Simulation summary

PuC10O2N2H10Cl4 in P-1; r2SCAN+rVV10; sizes of spin moments (with spin-orbit coupling, Pu) 1.48 μB; net spin moment (with spin-orbit coupling) 1.85 μB per formula unit
PdHg₂TlBr₈ in P1̄; r2SCAN+rVV10; sizes of spin moments (with spin-orbit coupling, Tl) 0.17 μB
YGaIrO6 in P-31c; DFT-r2SCAN; sizes of spin moments (with spin-orbit coupling, Ir) 1.03 μB; sizes of spin moments (with spin-orbit coupling, O) 0.15 μB
SnMn₃O₈ in R3̄m; r2SCAN+U; sizes of spin moments (with spin-orbit coupling, Mn) 2.69 μB
NpLiNa₂Br₆ in R3; r2SCAN+U; sizes of spin moments (with spin-orbit coupling, Np) 3.64 μB; net spin moment (with spin-orbit coupling) 3.88 μB per formula unit
UHSI in R3m; r2SCAN+rVV10; sizes of spin moments (with spin-orbit coupling, U) 1.56 μB; net spin moment (with spin-orbit coupling) 1.90 μB per formula unit
U₂MnK₂Se₆ in C2/m; r2SCAN+rVV10; sizes of spin moments (with spin-orbit coupling, Mn) 4.44 μB; sizes of spin moments (with spin-orbit coupling, U) 1.92 μB; net spin moment (with spin-orbit coupling) 8.78 μB per formula unit
ReK₂I₆ in P2₁/c; r2SCAN+rVV10; sizes of spin moments (with spin-orbit coupling, Re) 2.06 μB
Gd4Sb3 in I-43d; r2SCAN+rVV10; sizes of spin moments (with spin-orbit coupling, Gd) 7.34 μB; net spin moment (with spin-orbit coupling) 30.88 μB per formula unit
Rb₅CmO₄ in Pmmn; r2SCAN+rVV10; sizes of spin moments (with spin-orbit coupling, Cm) 5.93 μB
ZnTiSnP₃O₁₂ in R3c; r2SCAN+U; sizes of spin moments (with spin-orbit coupling, Ti) 0.71 μB; net spin moment (with spin-orbit coupling) 1.00 μB per formula unit
Hf3Rh2IrGa3 in P-62m; DFT-r2SCAN; sizes of spin moments (with spin-orbit coupling, Ir) 0.21 μB
Ce2UP3 in P-3m1; r2SCAN+rVV10; sizes of spin moments (with spin-orbit coupling, Ce) 0.81 μB; sizes of spin moments (with spin-orbit coupling, U) 2.03 μB; net spin moment (with spin-orbit coupling) 0.63 μB per formula unit
TaCr₃Ag₂S₈ in R3̄m; DFT-r2SCAN; sizes of spin moments (with spin-orbit coupling, Cr) 2.79 μB
Ir₅Ti₂MgB₂ in P4/mbm; DFT-r2SCAN; sizes of spin moments (with spin-orbit coupling, Ti) 0.36 μB
ReCsCl₆ in R3̄; r2SCAN+rVV10; sizes of spin moments (with spin-orbit coupling, Re) 1.20 μB; net spin moment (with spin-orbit coupling) 1.94 μB per formula unit
SnMnMgO₄ in Imma; r2SCAN+U; sizes of spin moments (with spin-orbit coupling, Mn) 4.23 μB
Ni3VTe4 in P-43m; DFT-r2SCAN; sizes of spin moments (with spin-orbit coupling, Ni) 0.33 μB; sizes of spin moments (with spin-orbit coupling, V) 1.04 μB; net spin moment (with spin-orbit coupling) 2.25 μB per formula unit
AgCeBaTe₂Se in Cmcm; r2SCAN+rVV10; sizes of spin moments (with spin-orbit coupling, Ce) 1.02 μB
CoFeTa₂ in Amm2; DFT-r2SCAN; sizes of spin moments (with spin-orbit coupling, Fe) 0.58 μB; sizes of spin moments (with spin-orbit coupling, Co) 0.66 μB; net spin moment (with spin-orbit coupling) 0.11 μB per formula unit
IrPtMgO₆ in P3̄1c; DFT-r2SCAN; sizes of spin moments (with spin-orbit coupling, Ir) 0.91 μB; sizes of spin moments (with spin-orbit coupling, O) 0.16 μB
MnAuZn2 in I4/mmm; DFT-r2SCAN; sizes of spin moments (with spin-orbit coupling, Mn) 4.02 μB; net spin moment (with spin-orbit coupling) 4.08 μB per formula unit
HfPu₂Na₃Se₆ in C2/m; r2SCAN+rVV10; sizes of spin moments (with spin-orbit coupling, Pu) 4.82 μB; sizes of spin moments (with spin-orbit coupling, Hf) 0.18 μB; net spin moment (with spin-orbit coupling) 10.68 μB per formula unit
IrBaO₅ in P1̄; DFT-r2SCAN; sizes of spin moments (with spin-orbit coupling, Ir) 0.18 μB